Simulation summary

Task: estimate the v2-sregTM result for MgCu2WN4 in I-42m, No. 121 (-3% strain applied along the [100] axis).
Answer: electronic density of states near the Fermi level (within about 0.2 eV) 0.625 states/eV per atom

Q: What does r2SCAN give for Si7C in Pm, No. 6 (biaxial ε_∥ = +3%, (100) plane)?
A: The electronic density of states near the Fermi level (within about 0.2 eV) is 0.050 states/eV per atom, the energy difference ΔE with respect to the unstrained lattice is 24.27 meV per atom and the average in-plane stress (tensile positive) is 7.113 GPa.

Q: What does HSE06 give for TiV3In2B2 in P3m1 (on the lattice of TiV3In2C2)?
A: The electronic density of states near the Fermi level (within about 0.2 eV) is 0.270 states/eV per atom.

Q: What does LDA give for Mn6BGe2 in P-62m, No. 189 (+1.5% strain applied along the [11-20] axis)?
A: The electronic density of states near the Fermi level (within about 0.2 eV) is 1.219 states/eV per atom, the spin polarisation of the electronic states near the Fermi level is -3.35 % and the largest on-site spin moment is 2.612 μB.